Relaxed structures from a DFT study of the reaction Ru(chd)(CO)3* → Ru(chd)(CO)2* + CO* on Ru(10-15) precovered with 5.9 O per nm²

They can include metastable forms and reference structures, such as a clean host or a free molecule. Learned potentials proposed many of the starting structures, and made any amorphous part.

A slab (O10Ru100), relaxed in rev-vdW-DF2 with the first 50 atoms held:
110
Lattice="14.2115 0 0 -6.4626 11.9131 0 0 0 25" pbc="T T F"
Ru 7.378 0.919 6
Ru 6.086 3.301 6
Ru 4.793 5.684 6
Ru 3.501 8.067 6
Ru 2.208 10.449 6
Ru 0.273 0.148 6.134
Ru -1.02 2.53 6.134
Ru -2.312 4.913 6.134
Ru -3.605 7.296 6.134
Ru -4.897 9.678 6.134
Ru 4.793 1.058 6.803
Ru 3.501 3.441 6.803
Ru 2.208 5.824 6.803
Ru 0.916 8.206 6.803
Ru -0.377 10.589 6.803
Ru 11.899 0.287 6.937
Ru 10.607 2.67 6.937
Ru 9.314 5.053 6.937
Ru 8.022 7.435 6.937
Ru 6.729 9.818 6.937
Ru 2.208 1.198 7.607
Ru 0.916 3.581 7.607
Ru -0.377 5.963 7.607
Ru -1.669 8.346 7.607
Ru -2.962 10.729 7.607
Ru 9.314 0.427 7.741
Ru 8.022 2.81 7.741
Ru 6.729 5.192 7.741
Ru 5.437 7.575 7.741
Ru 4.144 9.957 7.741
Ru -0.377 1.338 8.411
Ru -1.669 3.72 8.411
Ru -2.962 6.103 8.411
Ru -4.254 8.485 8.411
Ru -5.547 10.868 8.411
Ru 6.729 0.567 8.544
Ru 5.437 2.949 8.544
Ru 4.144 5.332 8.544
Ru 2.852 7.714 8.544
Ru 1.559 10.097 8.544
Ru 11.25 1.477 9.214
Ru 9.957 3.86 9.214
Ru 8.665 6.242 9.214
Ru 7.372 8.625 9.214
Ru 6.08 11.008 9.214
Ru 4.144 0.706 9.348
Ru 2.852 3.089 9.348
Ru 1.559 5.471 9.348
Ru 0.267 7.854 9.348
Ru -1.026 10.237 9.348
Ru 8.665 1.613 10.018
Ru 7.381 4.019 10.033
Ru 6.06 6.371 9.981
Ru 4.807 8.762 10.028
Ru 3.5 11.156 10.024
Ru 1.581 0.846 10.122
Ru 0.275 3.237 10.123
Ru -1.004 5.608 10.141
Ru -2.303 8.003 10.141
Ru -3.604 10.388 10.142
Ru 6.083 1.775 10.777
Ru 4.803 4.136 10.81
Ru 3.488 6.523 10.82
Ru 2.203 8.91 10.795
Ru 0.909 11.299 10.819
Ru 13.182 0.976 10.922
Ru 11.878 3.357 10.921
Ru 10.576 5.753 10.936
Ru 9.319 8.14 10.94
Ru 7.984 10.492 10.931
Ru 2.174 4.265 11.6
Ru 0.883 6.637 11.641
Ru -0.406 9.026 11.619
Ru -1.719 11.418 11.603
Ru 3.478 1.873 11.682
Ru 9.336 3.518 11.714
Ru 5.401 10.646 11.742
Ru 10.561 1.102 11.755
Ru 8.046 5.865 11.788
Ru 6.725 8.322 11.781
Ru 0.921 2.039 12.291
Ru -0.315 4.401 12.361
Ru -1.611 6.827 12.368
Ru -2.889 9.236 12.37
Ru -4.251 11.615 12.374
Ru 8.091 1.222 12.523
Ru 6.712 3.679 12.511
Ru 5.362 5.985 12.52
Ru 4.083 8.435 12.473
Ru 2.815 10.803 12.476
Ru 12.556 2.066 13.117
Ru 11.261 4.58 13.141
Ru 7.327 11.784 13.122
O 6.982 6.884 13.191
Ru 10.026 6.957 13.156
Ru 8.707 9.373 13.161
Ru 5.379 1.386 13.324
Ru 4.155 3.768 13.296
Ru 1.609 8.566 13.348
Ru 2.886 6.219 13.364
Ru 0.251 10.875 13.352
O 7.131 2.312 13.864
O -1.292 3.782 13.995
O -3.841 8.722 14.036
O -2.522 6.3 14.062
O -5.255 11.178 14.051
O 5.574 0.005 14.539
O 3.373 4.741 14.618
O 2.257 7.363 14.717
O 0.824 9.681 14.699
